crystal & symmetry & case & experiment & theory & remark & result \\
\hline
TiWHf2O8 & #35 & - & - & DFT-PBEsol & - & calculated band gap 0.00 eV \\
TiCdH3F3 & #47 & under uniaxial strain of +2.4% in the [010] direction & - & DFT-PBEsol & - & volume 15.3 Å³ per atom \\
rutile-type WO2 & - & - & WO2 (monoclinic, P21/c): density 10.82 g/cm³ (X-ray density) & DFT-PBEsol & - & lattice constant a 4.965 Å; lattice constant c 2.679 Å; density 10.86 g/cm³; mean distance to the nearest neighbour 1.969 Å; shortest distance from O to its first shell of neighbours 1.969 Å; longest distance from O to its first shell of neighbours 2.042 Å \\
Co3Mn2RuO8 & C2/m & - & - & PBE+U & - & lattice constant a 10.32 Å; lattice constant b 6.097 Å; lattice constant c 6.075 Å; β of the conventional cell 125.2 ° \\
Nb4TiC2N3 & #166 & under 5 GPa & - & PET-OMAD-S (machine-learned potential) & - & volume 10.3 Å³ per atom \\
WVC & #31 & under uniaxial strain of -1.6% in the [100] direction & - & MACE-MPA-0 (machine-learned potential) & - & energy relative to the unstrained cell 3.222 meV/atom; uniaxial stress, positive in tension -5.352 GPa \\
ordered Ge1.5Si1.5N4 & #6 & (001) in-plane biaxial strain of +1.6%, no out-of-plane cell relaxation & - & DFT-r2SCAN & - & mean distance to the nearest neighbour 1.782 Å; shortest distance from Ge to its first shell of neighbours 1.818 Å; longest distance from Ge to its first shell of neighbours 1.864 Å \\
Al2NiCo & #31 & - & - & PET-OMat-S (machine-learned potential) & - & formation energy -0.32 eV per atom \\
Cu2Mn6CO & #123 & - & - & DFT-PBE & - & calculated band gap 0.00 eV \\
ZrO2 & #12 & - & ZrO2 (α, monoclinic, P21/c): density 5.68 g/cm³ (293 K) & DFT-r2SCAN & - & lattice constant a 13.27 Å; lattice constant b 3.987 Å; lattice constant c 7.063 Å; density 4.584 g/cm³; mean distance to the nearest neighbour 2.008 Å; β of the conventional cell 107.2 ° \\
ordered SnS1.5Se0.5 & #8 & under 6 GPa & - & DFT (LDA) & doubtful & electron effective mass 0.25 electron masses \\
Ba2TiTaO6 & Fm-3m & - & - & DFT-PBEsol & - & formation energy -3.15 eV per atom \\
InCa3 & #225 & (111) in-plane biaxial strain of -0.75% & - & DFT-PBEsol & - & lowest optical phonon at the zone centre (negative if imaginary) 83.77 cm⁻¹ \\
1T-PtSe2 & #164 & - & - & PBE+D3(BJ) & - & density of states within about 0.2 eV of the Fermi level 0.246 states/eV per atom; shear modulus (Hill average) 44.39 GPa; Young's modulus (Hill average) 110.5 GPa; elastic constant C11 192.5 GPa; elastic constant C12 62.18 GPa; elastic constant C13 44.26 GPa \\
NbWO4 & P21/c & at 2 GPa & - & DFT-PBE & - & density of states within about 0.4 eV of the Fermi level 0.930 states/eV per atom \\
PtCo & #221 & - & PtCo (L1_0, P4/mmm): saturation moment per atom 0.95 μB (sample only partially ordered, neutron diffraction) & AM05 & - & magnetic moment 1.13 μB per atom \\